Calculated properties

Crystal & Symmetry & System & Functional & Work function [eV] \\
\hline
(101̄1)-oriented hexagonal WRh₃ surface & #194 & 12.7-Å-thick slab & PBEsol & 4.69 \\
Sc3Cu & Pnma & (100) surface, 9.2 Å film & PBEsol & 2.62 \\